{"formula": "Ca3MgSi2O8", "sg": "P21/c", "case": "(100) surface", "xc": "r²SCAN", "E_vac − E_VBM [eV]": 6.5}
{"formula": "orthorhombic FeGdO3", "case": "(100) surface plane", "xc": "r²SCAN", "E_vac − E_VBM [eV]": 5.4}
{"formula": "Zn2CdO3", "sg": "Cc", "case": "(010) surface plane", "xc": "r²SCAN", "E_vac − E_VBM [eV]": 5.7}
{"formula": "BaB2Se6", "sg": "Cmce", "case": "(001) surface plane", "xc": "r²SCAN", "E_vac − E_VBM [eV]": 5.8}
{"formula": "MgSrSi", "sg": "Pnma", "case": "(101) surface plane", "xc": "r²SCAN", "E_vac − E_VBM [eV]": 2.5}
{"formula": "BeSiAs2", "sg": "Pna21", "case": "(120) surface plane", "xc": "r²SCAN+rVV10", "E_vac − E_VBM [eV]": 5.2}
{"formula": "AgGaTeSe", "sg": "Cc", "case": "(010) surface", "xc": "r²SCAN+rVV10", "E_vac − E_VBM [eV]": 5.6}
{"formula": "stannite ZnCu2SiTe4", "case": "(001) surface plane", "xc": "r²SCAN+rVV10", "E_vac − E_VBM [eV]": 4.7}